Computed values

When GaGdNi (space group P-62m) is calculated with PBEsol, the volume is 17.4 Å³ per atom. When the (100) Au2Ca2Zn surface (space group P4/mbm) (7.3 Å thick film) is calculated with PBEsol, the work function is 2.82 eV. When the (010) Pb4S4SeSn surface (space group Cm) (6.3 Å thick film) is calculated with r2SCAN, the surface energy is 0.45 J/m². When a neutral Ir-on-Pt antisite in Mo3IrPtAl3 (space group R3) (32-atom cell, from the pure elements) is calculated with r2SCAN+SOC (remark: doubtful: it includes the strain energy of another functional's geometry), the formation energy is -0.06 eV. We ran r2SCAN on ScRuSi (space group P-62m) and found that its reflectance at 589 nm is 49.57 %, its refractive index at 589 nm is 3.518, its extinction coefficient at 589 nm is 2.737, its refractive index at 193 nm is 1.707 and its extinction coefficient at 193 nm is 2.187. We ran r2SCAN+D3(BJ) on a neutral Te interstitial in MgCd4Zn2Te7 (space group Imm2) (28-atom cell, from the pure elements) (remark: doubtful: it includes the strain energy of another functional's geometry) and found that its formation energy is 1.66 eV. When a substitutional Mo atom (Mo_Sn) in α-Sn (substitution level 1/32) is calculated with r2SCAN, the net spin moment of the cell is 2.015 μB and the largest spin moment on one atom is 1.944 μB. When Co4GaGe3 (space group R3) is calculated with r2SCAN, the density of states within about 0.4 eV of the Fermi level is 0.369 states/eV per atom, the spin polarisation near the Fermi level is -10.18 % and the largest spin moment on one atom is 0.859 μB. We ran HSE06 on the (010) surface of Pb5Se3Te2 (space group Immm) (12.5 Å film) and found that its mean distance to the nearest neighbour is 2.920 Å, its distance between the film's outermost nuclei is 10.36 Å and its shortest distance between two atoms is 2.821 Å. When a neutral Sn antisite on the Ge site (Sn_Ge) in GeSnTe3 (space group P-31m) (supercell size: 30 atoms) is calculated with r2SCAN+rVV10, the mean outward shift of the defect site's first shell of neighbours is 0.149 Å and the largest shift of a host atom is 0.189 Å. We ran PBEsol on substitutional In on the Sn site (In_Sn) (site 1 of 2) in Pt12Sn3Ti (space group P4/mmm) (substitution level 1/6) and found that its density of states within about 0.4 eV of the Fermi level is 0.381 states/eV per atom. When La5Pb3Zn (space group P63/mcm) is calculated with r2SCAN+SOC, the volume is 32.2 Å³ per atom. We ran PBEsol on AlAsIn3P2Sb (space group Cm) (remark: doubtful: the gap is so narrow that the bands may be inverted) and found that its hole mass (harmonic mean over directions) is 0.095 m_e. We ran PBEsol+D3(BJ) on the (11-20) Hg2Se3Zn surface (space group P3m1) (6.3 Å thick film) and found that its electron affinity is 4.43 eV. We ran r2SCAN+SOC on Ta substituting for Zr in ZrPd2Cu (space group Pmmn) (1 in 8) (remark: doubtful: it includes the strain energy of another functional's geometry) and found that its substitution energy is 1.16 eV. We ran PBEsol on substitutional Bi on the Te site (Bi_Te) in Cu2HfRb2Te4 (space group C222) (substitution level 1/16) and found that its substitution energy is 1.89 eV.